Calculated properties

DFT-PBEsol predicts that Ca5CdSn3 (R-3m) has a total magnetic moment per atom of 0.00 μB per atom.